DFT results

Crystal  Case  Functional  Remark  Result
added hydrogen atom in amorphous Ru$_{37}$Ta$_{37}$N$_{26}$  averaged over cells, excluding ZPE  RPBE on rescaled r²SCAN geometries  not checked against measurements; a learned potential made the glass  solution energy at the most stable site (per atom, from H2 gas) -0.14 eV
added fluorine atom in amorphous Mo$_{2}$C  one cell, most stable site, distances to neighboring Mo atoms 2.12, 2.13, 2.17 and 2.30 Å, without ZPE correction  PBEsol on rescaled r²SCAN geometries  not checked against measurements; a site's energy may be too low, if the glass itself settled; a most stable site has a host atom moved to another place, and a lower one may have been missed; a learned potential made the glass  solution energy at the most stable site (per atom, from F2 gas) -1.25 eV
added sulfur atom in amorphous Ta$_{36}$Si$_{14}$N$_{50}$  one cell, most stable site, distances to neighboring Ta atoms 2.43, 2.48, 2.50 and 2.64 Å, without ZPE correction  DFT (r2SCAN)  not checked against measurements; a most stable site has a host atom moved to another place, and a lower one may have been missed; a learned potential made the glass  solution energy at the most stable site (per atom, from triplet S2 gas) -2.38 eV
added oxygen atom in amorphous Ta$_{50}$C$_{25}$N$_{25}$  one simulated sample, most stable site, local environment of Ta at 1.99, 2.01 and 2.21 Å, neglecting zero-point motion  DFT (r2SCAN)  not checked against measurements; a most stable site has a host atom moved to another place, and a lower one may have been missed; a learned potential made the glass  solution energy at the most stable site (per atom, from triplet O2 gas) -4.05 eV
added hydrogen atom in amorphous W$_{36}$Si$_{14}$N$_{50}$  averaged over cells, excluding ZPE  DFT (r2SCAN)  not checked against measurements; a site's energy may be too low, if the glass itself settled; a learned potential made the glass  solution energy at the most stable site (per atom, from H2 gas) -0.53 eV
added bromine atom in amorphous Ta$_{2}$N  in one cell, at the most stable site, with nearby atoms Ta 2.50, Ta 2.74, Ta 2.75, N 2.87, N 2.87, Ta 2.90, Ta 2.91, Ta 2.92 Å away, without zero-point energy  DFT (r2SCAN)  not checked against measurements; a most stable site has a host atom moved to another place, and a lower one may have been missed; a learned potential made the glass  solution energy at the most stable site (per atom, from Br2 gas) 0.44 eV
added hydrogen atom in amorphous Ti$_{47}$N$_{33}$O$_{20}$  one cell, most stable site, distances to neighboring Ti atoms 1.84, 1.92, 1.95 and 2.19 Å, without ZPE correction  PBEsol on rescaled r²SCAN geometries  not checked against measurements; a learned potential made the glass  solution energy at the most stable site (per atom, from H2 gas) -0.59 eV
added chlorine atom in amorphous Ru$_{80}$P$_{20}$  one supercell, lowest-energy site, neighbors Ru 2.34, Ru 2.37, Ru 2.40, Ru 2.54, Ru 2.62, Ru 2.98 Å, no zero-point energy  RPBE on rescaled r²SCAN geometries  not checked against measurements; a site's energy may be too low, if the glass itself settled; a most stable site has a host atom moved to another place, and a lower one may have been missed; a learned potential made the glass  solution energy at the most stable site (per atom, from Cl2 gas) 1.80 eV
an extra F atom in amorphous Ti35Al15N50  in one cell, at the most stable site, with nearby atoms Al 1.77, Ti 2.05, Al 2.61 Å away, without zero-point energy  DFT (r2SCAN)  not checked against measurements; a most stable site has a host atom moved to another place, and a lower one may have been missed; a learned potential made the glass  solution energy at the most stable site (per atom, from F2 gas) -5.66 eV
added chlorine atom in amorphous W$_{64}$B$_{20}$N$_{16}$  in one cell, at the most stable site, with nearby atoms W 2.40, W 2.47, W 2.48, N 2.72, W 2.77 Å away, without zero-point energy  DFT (r2SCAN)  not checked against measurements; a most stable site has a host atom moved to another place, and a lower one may have been missed; a learned potential made the glass  solution energy at the most stable site (per atom, from Cl2 gas) 0.58 eV
added oxygen atom in amorphous Ta$_{50}$Si$_{20}$N$_{30}$  one cell, most stable site, distances to neighboring Ta atoms 2.14, 2.17, 2.18 and 2.19 Å, without ZPE correction  DFT (r2SCAN)  not checked against measurements; a site's energy may be too low, if the glass itself settled; a most stable site has a host atom moved to another place, and a lower one may have been missed; a learned potential made the glass  solution energy at the most stable site (per atom, from triplet O2 gas) -3.53 eV
added nitrogen atom in amorphous Ta$_{75}$Si$_{25}$  one supercell, lowest-energy site, neighbors Ta 2.11, Ta 2.14, Ta 2.15, Ta 2.18, Ta 2.22, Ta 2.32 Å, no zero-point energy  RPBE on rescaled r²SCAN geometries  not checked against measurements; a learned potential made the glass  solution energy at the most stable site (per atom, from N2 gas) -2.42 eV
added carbon atom in amorphous Mo$_{2}$C  one supercell, lowest-energy site, neighbors Mo 2.12, Mo 2.13, Mo 2.17, Mo 2.19, Mo 2.26, Mo 2.34 Å, no zero-point energy  PBEsol on rescaled r²SCAN geometries  not checked against measurements; a most stable site has a host atom moved to another place, and a lower one may have been missed; a learned potential made the glass  solution energy at the most stable site (per atom, from diamond) -0.45 eV
added oxygen atom in amorphous Ti$_{60}$Ni$_{40}$  one supercell, lowest-energy site, neighbors Ti 2.09, Ti 2.09, Ti 2.12, Ti 2.13, Ti 2.14, Ti 2.17 Å, no zero-point energy  PBEsol on rescaled r²SCAN geometries  not checked against measurements; a learned potential made the glass  solution energy at the most stable site (per atom, from triplet O2 gas) -5.72 eV
an extra C atom in amorphous TaC  in one cell, at the most stable site, with nearby atoms Ta 2.12, Ta 2.16, Ta 2.27, Ta 2.29, Ta 2.34 Å away, without zero-point energy  RPBE on rescaled r²SCAN geometries  not checked against measurements; a learned potential made the glass  solution energy at the most stable site (per atom, from diamond) -0.01 eV
an extra B atom in amorphous Ta2N  mean over cells, without zero-point energy  PBEsol on rescaled r²SCAN geometries  not checked against measurements; a most stable site has a host atom moved to another place, and a lower one may have been missed; a site's energy may be too low, if the glass itself settled; a learned potential made the glass  solution energy at the most stable site (per atom, from α-rhombohedral B) -1.64 eV
added bromine atom in amorphous W$_{2}$N  in one cell, at the most stable site, with nearby atoms W 2.55, W 2.68, W 2.73, N 2.89, W 2.93, W 2.95, W 3.21 Å away, without zero-point energy  DFT (r2SCAN)  not checked against measurements; a site's energy may be too low, if the glass itself settled; a most stable site has a host atom moved to another place, and a lower one may have been missed; a learned potential made the glass  solution energy at the most stable site (per atom, from Br2 gas) 0.98 eV
an extra N atom in amorphous Al60Ti40  mean over cells, without zero-point energy  PBEsol on rescaled r²SCAN geometries  not checked against measurements; a learned potential made the glass  solution energy at the most stable site (per atom, from N2 gas) -3.12 eV
added chlorine atom in amorphous Mo$_{2}$C  single cell, most stable site, neighbours Mo 2.34, 2.38, 2.38, 2.45, 2.95 Å, no ZPE  DFT (r2SCAN)  not checked against measurements; the glass itself settled at a site, which makes this unsure; a site's energy may be too low, if the glass itself settled; a most stable site has a host atom moved to another place, and a lower one may have been missed; a learned potential made the glass  solution energy at the most stable site (per atom, from Cl2 gas) 0.87 eV
added fluorine atom in amorphous Al$_{60}$Ti$_{40}$  one cell, most stable site, distances to neighboring Ti atoms 2.05, 2.05, 2.11 and 2.14 Å, without ZPE correction  PBEsol on rescaled r²SCAN geometries  not checked against measurements; a learned potential made the glass  solution energy at the most stable site (per atom, from F2 gas) -3.49 eV
an extra Ar atom in amorphous TiN  in one cell, at the most stable site, with nearby atoms Ti 2.68, Ti 2.71, N 2.76, N 2.77, Ti 2.82, Ti 2.89, N 2.93, N 2.94, N 3.06, N 3.07, Ti 3.23, Ti 3.36, Ti 3.37 Å away, without zero-point energy  DFT (r2SCAN)  not checked against measurements; a site's energy may be too low, if the glass itself settled; a most stable site has a host atom moved to another place, and a lower one may have been missed; a learned potential made the glass  solution energy at the most stable site (per atom, from Ar gas) 2.66 eV
an extra H atom in amorphous Ta50Si20N30  mean over cells, without zero-point energy  DFT (r2SCAN)  not checked against measurements; a learned potential made the glass  solution energy at the most stable site (per atom, from H2 gas) -0.19 eV
added helium atom in amorphous Ti$_{42}$Si$_{8}$N$_{50}$  in one cell, at the most stable site, with nearby atoms Ti 2.34, N 2.52, N 2.80 Å away, without zero-point energy  PBEsol on rescaled r²SCAN geometries  not checked against measurements; a cell of the glass isn't fully settled; a most stable site has a host atom moved to another place, and a lower one may have been missed; a learned potential made the glass  solution energy at the most stable site (per atom, from He gas) 0.26 eV
added carbon atom in amorphous Ta$_{50}$N$_{32}$O$_{18}$  one supercell, lowest-energy site, neighbors Ta 2.13, Ta 2.17, Ta 2.17, Ta 2.18, Ta 2.38, Ta 2.41 Å, no zero-point energy  PBEsol on rescaled r²SCAN geometries  not checked against measurements; a most stable site has a host atom moved to another place, and a lower one may have been missed; a learned potential made the glass  solution energy at the most stable site (per atom, from diamond) -0.52 eV